First-principles data

formula & space group & case & method & conduction band minimum below the vacuum level [eV] \\
\hline
Sr$_2$NF & No. 166 & (11$\bar{2}$0) surface plane, 3.8 Å slab & DFT (PBE) & 1.73 \\
pyrite-type PtSb2 & Pa-3 & (001) surface, 6.5 Å film & DFT (PBE) & 4.45 \\